{"formula": "V_O + H near the interface of a-Al2O3 on bixbyite In2O3(001)", "case": "5.2 Å into the amorphous Al2O3 from interface 1", "xc": "DFT (r2SCAN)", "remark": "one site in one model; a nearby site is lower; a lower state of another sort isn't counted; a lower structure may be missing; the passivant doesn't stay bonded at the defect; includes a wider rearrangement of the stack; not checked against measurements", "passivation reaction energy (negative if exothermic) exchanging atoms with H2 molecules (Fermi level at mid-gap of bixbyite In2O3) [eV]": -4.90}
{"formula": "amorphous Si3N4 with 4.3×10¹⁴ cm⁻² NH2 and 4.3×10¹⁴ cm⁻² NH", "case": "reaction N-[C2H6ClSi]* + MoO2Cl2 → N-MoOCl2(O[C2H6ClSi])* at a full inhibitor layer of dichlorodimethylsilane (bound by SiMe2Cl2 + H* → SiC2H6Cl* + HCl; 2.6 per nm²), 1.16 nm² cell, gas at 10 Pa", "xc": "transition-state theory on optB88-vdW//r²SCAN+rVV10", "remark": "not checked against measurements; an unconfirmed saddle; its edge-sharing tetrahedra may be unusually reactive; one patch of a glass that a learned potential made; the slab has a lower form; with estimated vibrations", "log10 of the rate constant of the reaction from the adsorbed state in s⁻¹ (400 °C)": -3.8}
{"formula": "C(OH)2 + O⁺ + 2e⁻ channel in the electron ionization of gas-phase CO(OH)2", "case": "parent molecule: carbonic acid", "xc": "r²SCAN-D4//ωB97X-D3(BJ)", "thermochemical threshold energy at 0 K [eV]": 20.59}
{"formula": "amorphous HfO2 with 6.7 OH groups/nm²", "case": "C atom (bonded to 2 H, N and C; one of 2 alike) of intact adsorbed trimethyl(pyrrolidino)silane, coverage 0.84 per nm²", "xc": "r²SCAN+rVV10", "remark": "one small patch, and a learned potential made the glass", "shortest bond length C-H [Å]": 1.08, "longest bond length C-H [Å]": 1.09, "bond length C-N [Å]": 1.49, "bond length C-C [Å]": 1.53, "height above the adsorbate-free surface's top heavy atom [Å]": -0.6}
{"formula": "gaseous Ag(allyl)", "case": "name: (allyl)silver", "xc": "binary-encounter-Bethe (BEB) theory on Hartree-Fock orbitals with an ωB97M-V threshold", "remark": "not checked against measurements; Hartree-Fock's electronic state may differ from DFT's", "peak total electron-impact ionization cross section [Å²]": 13.1, "electron energy at the peak of the ionization cross section [eV]": 74}
{"formula": "otherwise H-terminated Ge(001)-(2×1)", "case": "reaction Ge2H6(g) → GeH3* + GeH3* (dissociative adsorption) at the two atoms of one dimer (bare Ge and bare Ge), 2.56 nm² cell", "xc": "r²SCAN+rVV10", "Ge-Ge distance at the transition state (a bond that the reaction forms, shorter of two) [Å]": 2.70, "Ge-Ge distance at the transition state (a bond that the reaction forms, longer of two) [Å]": 2.83, "Ge-Ge distance at the transition state (a bond that the reaction breaks) [Å]": 2.63, "lower bound on the transition state's imaginary frequency [cm-1]": 164}
{"formula": "decomposition of adsorbed Al(N(CH3)2)2(Me-amd) to adsorbed Al(N(CH3)2)2 and adsorbed Me-amd on the Al/Co-terminated (110) surface of CoAl", "case": "Me-amd: N,N'-dimethylacetamidinate", "xc": "r²SCAN+rVV10//rev-vdW-DF2", "remark": "the same calculation in rev-vdW-DF2 missed its lab check; the program warned about an electronic state; the slab's lower magnetic state isn't used", "activation barrier from the adsorbed reactant [eV]": 0.19, "energy of the transition state relative to the gas-phase reactant [eV]": -2.28}
{"formula": "MoOF2(a) → MoF2(a) + O(a) on the Mo(111) facet", "xc": "harmonic transition-state theory on RPBE//rev-vdW-DF2", "log10 of the forward rate constant in s⁻¹ (200 °C)": 8.4, "log10 of the forward rate constant in s⁻¹ (300 °C)": 9.3, "log10 of the forward rate constant in s⁻¹ (400 °C)": 9.9, "log10 of the backward rate constant in s⁻¹ (300 °C, per site at unit coverages)": 10.7}
{"formula": "SiO2/Al0.25Ga0.75N system (polar Al0.25Ga0.75N orientations)", "case": "Ga atom (bonded to 3 O at 1.80 to 1.83 Å and 1 N at 1.98 Å; 1.2 Å into the amorphous SiO2 from the interface at the N face (000-1) of Al0.25Ga0.75N) in a stack", "xc": "hybrid DFT (HSE06)", "remark": "one small model of the interface", "intrinsic-atomic-orbital (IAO) charge of Ga (ground state) [e]": 1.14}
{"formula": "the aqueous cleavage of the Si-O bond of SiF3-OSi(CH3)3 (a cluster model of a silylated oxide or low-k film) by HF", "case": "3 further explicit waters, etchant at 1 mol/L, associative path", "xc": "ωB97M-V/C-PCM//B3LYP-D4", "remark": "this method missed its lab check; the change with temperature is unreliable", "log10 of the Eyring rate per bond in s⁻¹ (80 °C, 1 mol/L of etchant)": 2.0}
{"formula": "bare Mo(110) as against amorphous SiO2 with 4.1 × 10¹⁴ OH/cm²", "case": "initial uptake of bis(ethylbenzene)molybdenum with no inhibitor, precursor at 10 Pa", "xc": "transition-state theory on rev-vdW-DF2//r²SCAN+rVV10 (no better than guessing on published processes)", "remark": "this method missed its lab check on sticking probabilities; first steps on ideal surfaces, not a film's selectivity; one patch of a glass that a learned potential made; the limits are for a further step that takes 1 s or no time; the slab has a lower form; this approach missed its lab check on selectivity; uptake on Mo(110) may be too high; uptake on SiO2 is rough", "lower limit of log10 of the uptake rate on Mo(110) over that on SiO2 (150 °C)": 6.5, "lower limit of log10 of the uptake rate on Mo(110) over that on SiO2 (250 °C)": 6.4, "lower limit of log10 of the uptake rate on Mo(110) over that on SiO2 (350 °C)": 6.3, "upper limit of log10 of the uptake rate on Mo(110) over that on SiO2 (150 °C)": 8.9, "upper limit of log10 of the uptake rate on Mo(110) over that on SiO2 (250 °C)": 10.9, "upper limit of log10 of the uptake rate on Mo(110) over that on SiO2 (350 °C)": 12.3}
{"formula": "Zr(NMe2)4 adsorbed on hydroxylated wurtzite ZnO(10-10), with 3.0 terminal OH, 3.0 bridging OH and 3.0 H2O per nm²", "case": "coverage 0.75 per nm², intact", "xc": "HSE06-D3//r²SCAN+rVV10", "remark": "not checked against measurements; the gap nearly closes, so it's sensitive to the cell and method; at best metastable, as a reacted form is lower in r2SCAN+rVV10; a bond of the surface opens", "adsorption energy (negative if bound) [eV]": -1.35}
{"formula": "HfO2 (polar orthorhombic Pca2₁) doped with Mg on 3.12% of the cation sublattice and charge-balanced by vacancies on 1.56% of O sites", "case": "(111) film at 0% biaxial strain, one quasi-random Hf31MgO63 cell", "xc": "DFT (PBEsol)", "remark": "not checked against measurements", "lattice constant a [Å]": 5.223, "lattice constant b [Å]": 5.022, "lattice constant c [Å]": 5.050}
{"formula": "surface reaction Rh(CH3)(PF3)2_ads → Rh(PF3)2_ads + CH3_ads at the Al/Rh-terminated (110) surface of RhAl", "xc": "rev-vdW-DF2", "remark": "this method puts whole depositions too far uphill", "reaction energy (each species adsorbed separately) [eV]": -0.59}
{"formula": "O-substituted C site in an a-HfO2 layer stack contacted by Ti3AlC(001) electrodes", "case": "2.0 Å inside the electrode from interface 1, at a site bonded to 6 Ti, 7.2×10¹³ per cm²", "xc": "hybrid DFT (HSE06)", "remark": "one site in one model; run without spin; not checked against measurements", "formation energy at the electrode's Fermi level (against O2 molecules and graphite) [eV]": -2.86}
{"formula": "wurtzite AlN with Si on 6.25% of the cation sites and compensating vacancies on 2.08% of the cation sites", "case": "stress-free, one quasi-random Al44Si3N48 cell", "xc": "r²SCAN+rVV10", "static permittivity perpendicular to c (at fixed strain)": 7.92, "static permittivity along c (at fixed strain)": 9.31}
{"formula": "Si(111) with a monolayer of H (one on each outermost Si atom)", "case": "etch step (*Si)SiHCl2 → *SiH + SiCl2(g) (SiCl2 leaving), 1.15 nm² cell", "xc": "rev-vdW-DF2//r²SCAN+rVV10", "remark": "not checked against measurements", "reaction energy (to the adsorbed products, before desorption) [eV]": 1.40}
{"formula": "the gas-phase reaction Hf(CH3)2Cp2 + SiH(OSiH3)3 → HfH(CH3)2Cp + Si(OSiH3)3(cyclo[CHCHCHCHCH])", "case": "second reactant: a molecular model of a hydride; surface modeled: silica", "xc": "PW6B95-D3(BJ)//ωB97X-D3(BJ)", "remark": "not checked against measurements; the saddle lies below the separated products; another of the model's groups binds in the highest saddle, which may lie too low", "activation enthalpy at 298 K (from separated reactants, singlet path) [kJ/mol]": 148.2}
{"formula": "elementary step Ti(CH2)Cl3* + * → TiCl3* + CH2* on Al-terminated Al3Ti(110)", "xc": "r²SCAN+rVV10//rev-vdW-DF2", "remark": "the same calculation in rev-vdW-DF2 missed its lab check", "activation barrier from the adsorbed reactant [eV]": 0.76}
{"formula": "Os2Al3", "sg": "I4/mmm", "xc": "r²SCAN + Boltzmann transport", "remark": "this method missed its lab check", "phonon-limited resistivity at 295 K (along a) [μΩ cm]": 9.92, "phonon-limited resistivity at 295 K (along c) [μΩ cm]": 40.5, "phonon-limited resistivity at 295 K (averaged over directions) [μΩ cm]": 13.3}
{"formula": "CrO + Cl⁺ + 2e⁻ channel in the electron ionization of gas-phase CrOCl", "xc": "ωB97M-V//ωB97X-D3(BJ)", "remark": "not checked against measurements", "thermochemical threshold energy at 0 K [eV]": 17.34}
{"formula": "nitrogen substituting for oxygen in amorphous indium gallium zinc oxide (In:Ga:Zn = 2:1:3)", "case": "at an O site originally bonded to In at 2.10 Å, In at 2.10 Å, Zn at 2.17 Å, In at 2.26 Å, Fermi level at the conduction band minimum, against ½N2 and ½O2", "xc": "DFT (r2SCAN)", "remark": "a learned potential made the glass; not checked against measurements, and a related check on crystals missed; one site in one model", "formation energy (charge +1) [eV]": 5.22, "formation energy (charge -1) [eV]": 4.55}
{"formula": "sinoite (Si2N2O)", "case": "H interstitial defect, in the lowest form on its migration path", "xc": "DFT (r2SCAN)", "remark": "a rival form or path lies close; not checked against measurements", "relaxation volume (charge +1, Fermi level at the valence band top) [Å³]": -4.1, "relaxation volume (charge +1, Fermi level at the conduction band bottom) [Å³]": 6.6}
{"formula": "the reactant complex of the gas-phase ligand exchange MoOCl3 + AlH3 → MoH(O)Cl2 + AlH2Cl", "case": "doublet", "xc": "ωB97X-D3(BJ)", "Al-Cl distance (bond that the reaction forms) [Å]": 3.91, "Al-Cl Mayer bond order (bond that the reaction forms)": 0.00}
{"formula": "hcp Re (10-16)[1-210] symmetric tilt grain boundary", "xc": "DFT (PBEsol)", "remark": "not checked against measurements; may depend on the cell's size", "work of separation [J/m²]": 5.48}
{"formula": "Hf(cyclo[CCHCHCHCH])Cl3 adsorbed on Si-terminated HfSi(210) (axes b < c < a)", "xc": "optB88-vdW//rev-vdW-DF2", "remark": "the same calculation in rev-vdW-DF2 missed its lab check", "formation energy (against Hf(s), CH4(g), HCl(g) and H2(g)) [eV]": -1.88}
{"formula": "HBr on clean In0.5Ga0.5As(110)", "case": "coverage 0.69 per nm², intact", "xc": "r²SCAN+rVV10", "remark": "the alloy is an ordered stand-in; at best metastable, as a reacted form is lower in r2SCAN+rVV10", "shortest bond from adsorbate Br to surface In [Å]": 3.08, "largest change in Br-H bond length on adsorption [Å]": 0.011}
{"formula": "near-interface Si dangling bond backed by three N, Si3N4 on the polar faces of Al0.25Ga0.75N", "case": "5.1 Å into the amorphous Si3N4 from interface 2, the N face, (000-1), of Al0.25Ga0.75N against Si3N4, total charge 0, reaction: Si• + H2 → Si-H + H", "xc": "r²SCAN+rVV10", "remark": "one path at one site in one model; not checked against measurements", "forward barrier [eV]": 0.40, "reverse barrier [eV]": 0.12, "reaction energy (final less initial state) [eV]": 0.27}
{"formula": "a-In–Ga–Zn–O with cation ratio In:Ga:Zn = 1:3:6", "case": "Ga atom (bonded to 4 O; 2.53 Å from the defect) at interstitial H (charge -1; as H on metal; nearest metals Ga at 1.6 Å, Zn at 1.9 Å, Ga at 2.5 Å, Zn at 3.2 Å and Zn at 3.5 Å)", "xc": "HSE06 on r²SCAN geometries", "remark": "such values missed their lab check; a learned potential made the glass; usually not the lowest form at this charge", "quadrupole coupling C_Q of ⁷¹Ga [MHz]": 13.0}
{"formula": "a-In–Ga–Zn–O with cation ratio In:Ga:Zn = 5:1:3", "case": "Zn atom (bonded to 4 O at 1.91 to 2.10 Å), defect-free, quenched sample 2", "xc": "DFT (r2SCAN)", "remark": "such values missed their lab check; a learned potential made the glass; the sign means little, as η is near 1", "quadrupole coupling C_Q of ⁶⁷Zn [MHz]": -19.7, "field-gradient asymmetry η": 0.97}
{"formula": "amorphous In-Ga-Zn oxide (In:Ga:Zn = 4:1:1)", "case": "O atom (bonded to 2 In and 1 Ga; 3.33 Å from the defect) at an O vacancy (charge +2; the missing O was bonded to 3 In and 1 Ga; nearest metals Ga at 2.1 Å, In at 2.5 Å, In at 2.5 Å, In at 2.6 Å and Zn at 2.8 Å)", "xc": "HSE06 on r²SCAN geometries", "remark": "such values missed their lab check; a learned potential made the glass", "quadrupole coupling C_Q of ¹⁷O [MHz]": -3.20}
{"formula": "rutile GeO2", "case": "substitutional Sn on the Ge site, neutral, 1e20 defects/cm³, averaged over directions", "xc": "PBEsol (partly with r²SCAN force constants) + T-matrix and Boltzmann transport", "remark": "the same calculation in r2SCAN missed its lab check", "reduction of the lattice thermal conductivity at 300 K [%]": 13, "added thermal resistivity at 300 K [m K/kW]": 3.4}